Calculated properties

β-InSe in P63/mmc, no. 194 (+1% uniaxial strain along [11-20]) was studied in DFT (LDA), where its E_strain equals 0.529 meV/atom and its uniaxial stress (+ tensile, − compressive) equals 0.589 GPa.

BaS3Sn2 in C2/c, no. 15 was studied in DFT (r2SCAN), where its heat of formation equals -1.14 eV per atom.

Within DFT (PBEsol), GaI4LiNa2 in I4/mmm, no. 139 is found to have a conduction-band effective mass of 0.25 m_e.

Within hybrid DFT (HSE06), As2AuTi6 in P-62m, no. 189 is found to have a cell volume per atom of 16.3 A^3/atom.

ordered ZnSe0.2S0.6Te0.2 in Cm, no. 8 was studied in Stillinger-Weber (force field), where its bulk modulus K equals 86 GPa.

Within vdW-DF2, LaO4V in I41/a, no. 88 (started as C2/c) is found to have a computed smallest valence-to-conduction band gap at the same k-point of 2.918 eV.

MgCd2S2Te in P3m1 (+1.5% biaxial strain in the (0001) plane) was studied in hybrid DFT (HSE06), where its computed VBM–CBM gap equals 1.10 eV.

Within DFT (r2SCAN), NbRhNi in I4mm is found to have a ρ_0λ within the basal plane of 13.20 10⁻¹⁶ Ω m² and an out-of-plane (c-axis) ρλ product of 18.12 10⁻¹⁶ Ω m².

Within hybrid DFT (HSE06), HfSnTiW in P4mm, no. 99 is found to have a cell volume per atom of 18.5 A^3/atom.

H4Li4O3S in Pm, no. 6 was studied in PBE0, where its cell volume per atom equals 9.6 A^3/atom.

ordered Mg0.2Zn0.8S0.2Se0.8 in R3m, no. 160 (at 4.5 GPa) was studied in DFT (r2SCAN), where its cell volume per atom equals 21.4 A^3/atom.

FeMnNi in I4mm, no. 107 was studied in DFT (PBEsol) (remark: doubtful), where its calculated density equals 8.995 g/cm³, its mean nearest-neighbour distance equals 2.429 angstrom, its lattice constant a equals 2.433 angstrom, its unit-cell edge length c equals 10.57 angstrom and its mean distance d_avg of the 12 nearest atoms from the Mn site equals 2.446 angstrom.

As2SnY in P4/mmm, no. 123 was studied in DFT (PBEsol), where its θ_D from the mean sound velocity equals 275.7 K.

Within DFT (r2SCAN), NbSi4Ti3 in Pm, no. 6 is found to have a resistivity ρ at 300 K of 32.4 μΩ-cm.

ordered In0.5Ga0.5Te in P3m1, no. 156 (-1.2% biaxial strain in the (0001) plane) was studied in r2SCAN+rVV10, where its computed VBM–CBM gap equals 0.72 eV.

Within HSEsol, IrO8Pt2Ru in Immm, no. 71 (remark: doubtful) is found to have a cell volume per atom of 10.4 A^3/atom.